DFT results

4H-SiC [P63mc], Ge on Si's site next to vanadium (V, which isn't a vacancy) on Si's site, 4H polytype, charge 0, spin 1/2, on the hexagonal site of Si and the quasi-cubic site of Si, about Cs symmetry, nucleus: V with 4 C at 1.95 to 1.98 Å, part of the defect and with the most spin / PBEsol on HSE06 geometries (remark: transition-metal guests' couplings missed their lab check; the orbital term is left out, and may be large) / isotropic part of the ⁵¹V A tensor: -59.1 MHz / dipolar ⁵¹V hyperfine coupling T (A∥ = a_iso + 2T): -82.6 MHz